{"compound": "Li6Ti2O7", "space_group": "P-1, #2", "method": "r2SCAN meta-GGA", "valence-band separation Ev1 − Ev2 [eV]": 0.01}
{"compound": "C3H3KN10O2", "space_group": "P-1", "method": "r2SCAN+rVV10", "valence-band separation Ev1 − Ev2 [eV]": 0.09}